Computed values

formula & symmetry & system & method & remark & result & lab value \\
\hline
cubic Laves phase Au$_{2}$Na & - & - & LDA & doubtful: the k-mesh, or the interpolation on it, may be too coarse & density of states within about 0.4 eV of the Fermi energy 0.257 states/eV per atom & - \\
ordered Ta$_{0.5}$Nb$_{0.5}$P & No. 44 & (010) face, thickness t = 8.4 Å & PBE & - & nearest-neighbor distance averaged over all atoms 2.474 Å; distance between the top and bottom atomic planes of the slab 6.714 Å; smallest interatomic separation 2.383 Å & - \\
WO3 & Pm-3m & N substituting for O, 4.17% N & PBE & - & calculated electronic gap between occupied and empty levels 0.000 eV & - \\
Sc$_{2}$Ge$_{2}$Se$_{5}$ & No. 164 & nanosheet, number of layers: 2 & HSE06 & - & calculated E$_{g}$ 1.28 eV & - \\
AlIn$_{5}$Sb$_{6}$ & No. 25 & $\mathrm{O_{i}}^{×}$, 24 atoms per supercell & PBEsol & - & greatest distance moved by any host atom 0.597 Å & - \\
Sn$_{3}$HfO$_{8}$ & No. 47 & $\mathrm{V_{Sn}}^{×}$ (site 3 of 3), 24 atoms per supercell & LDA & - & cell spin magnetic moment 3.959 μB; maximum local spin moment 0.373 μB & - \\
trigonal Te & - & (0001) face, thickness t = 21.8 Å & PBE & - & workfunction 4.72 eV & Te (P3121): work function 4.7 eV (contact potential) \\
WCu$_{2}$S$_{2}$Se$_{2}$ & No. 35 & nanosheet, number of layers: 2 & PBE+D3(BJ) & - & nearest-neighbor distance averaged over all atoms 2.298 Å; vertical distance between the top and bottom atoms 7.992 Å; average interlayer distance d 5.250 Å & - \\
Al$_{3}$BN$_{4}$ & No. 111 & $\mathrm{Al_{i}}^{×}$, 32-atom simulation cell, +2.4% equibiaxial strain parallel to (001) & PBEsol & - & calculated largest gap near E$_{F}$ 1.523 eV; calculated electronic gap between occupied and empty levels 0.000 eV & - \\
Mg2GeSiO6 & R3 & - & PBE0@PBE & - & calculated largest gap near E$_{F}$ 7.301 eV; calculated electronic gap between occupied and empty levels 7.301 eV & - \\
NiCoSi$_{2}$ & No. 4 & (001) face, thickness t = 8.9 Å & PBEsol & - & workfunction 4.76 eV & - \\
MoHfN$_{2}$ & No. 187 & - & PBE & - & density of states within about 0.2 eV of the Fermi energy 0.282 states/eV per atom; ⟨v$_{F}$⟩ 2.333 10⁵ m/s & - \\